Calculated properties

r2SCAN on HSE06 geometries run on monoclinic zirconium(IV) oxide in #14, Mg on the Zr site, charge -1, spin 1/2, about C1 symmetry, nucleus: Zr with 7 O at 2.05 to 2.25 Å, 2.25 Å from the atom with the most spin (remark: this charge is never the stable one; the isotropic part is numerically unsure by about 3 MHz; the isotropic part lacks core polarization; in a test radical the isotropic part was over 25% off the all-electron value) finished: a_iso(⁹¹Zr) = 9.49 MHz